GaNb₂O₅ in P2₁/m, No. 11 by DFT-r2SCAN → magnetic moment per atom 0.00 μ_B/atom
Na₂Li₇Mg₃Au₆In₃Sn₃ in P3m1, No. 156 by r²SCAN+rVV10 → magnetic moment per atom 0.00 μ_B/atom
CsTi₉In₂Bi₅ in Amm2, No. 38 by r²SCAN+rVV10 (remark: the magnetic order is undecided) → magnetic moment per atom 0.28 μ_B/atom
Ba₇Cu₄Ir₄SbO₂₄ in P1, No. 1 by r²SCAN+U (remark: the magnetic order is undecided) → magnetic moment per atom 0.00 μ_B/atom
Hf2NiAl3 in R-3m by DFT-PBEsol → magnetic moment per atom 0.00 μ_B/atom
TlIn₃P₄ in I-42m, No. 121 by r²SCAN+rVV10 → magnetic moment per atom 0.00 μ_B/atom
ordered BaSc₂OsSn₀.₅Ge₀.₅ in P4/nmm, No. 129 by DFT-r2SCAN → magnetic moment per atom 0.00 μ_B/atom
Ti8O2N3 in C2/m by DFT-r2SCAN → magnetic moment per atom 0.00 μ_B/atom